Within HSE06 on r2SCAN geometries, a Zn atom (bonded to 4 O and 1 H; to 4 O without the defect; 1.71 Å from the defect) at interstitial H (charge -1; as H on metal; nearest metals Zn at 1.6 Å, Zn at 1.7 Å, Zn at 2.9 Å, Zn at 3.1 Å and In at 3.3 Å) in amorphous InGaZnO4 of low density (5.53 g/cm³) (remark: such values missed their lab check; a learned potential made the glass; usually not the lowest form at this charge) is found to have a QCC C_Q for Zn-67 of -12.8 MHz.

Within r2SCAN+rVV10, HfO₂ in the antipolar orthorhombic phase, space group Pbca (No. 61) (clamped to the polar phase's (101) plane at 0% biaxial strain, in its own lowest orientation) is found to have an effective coordination number of hafnium of 6.9, an average bond length lav of Hf of 2.136 Å, an effective coordination number of oxygen of 3.5 and an average bond length lav of O of 2.134 Å.

Within rev-vdW-DF2//r2SCAN+rVV10, Sb(OEt)3 adsorbed on α-cristobalite SiO2(101) with 4.9 single silanols per nm² (coverage 0.61 per nm², intact) (remark: the same calculation in r2SCAN+rVV10 missed its lab check) is found to have an Ead (negative values indicate attraction to the surface) of -1.18 eV.

Within DFT (r2SCAN), Zn at the [1-100](11-21) STGB in hcp Ru (tilt axis [1-100], boundary plane (11-21)) (substituting on the most compressed Ru site, one solute atom per 0.84 nm²) (remark: this method missed its lab check) is found to have an energy of the segregated solute minus that of the solute on a substitutional site in bulk Ru of -0.25 eV.

The Mo vacancy at the ⟨100⟩ edge dislocation in molybdenum (Im-3m, no. 229) (Burgers vector ⟨100⟩, line along ⟨011⟩, glide plane (011), one defect per 8.9 Å of line) was studied in DFT-PBEsol, where its distance of the lowest-energy site from the dislocation core centre equals 1.6 Å.